DFT results

At the r²SCAN+SOC level, Mg2InHf3Ir6 (space group Immm, orthorhombic) (remark: doubtful: it includes the strain energy of another functional's geometry) shows a mixing enthalpy with respect to Fm-3m MgHfIr2 and Fm-3m InHfIr2 of 19.90 meV/atom.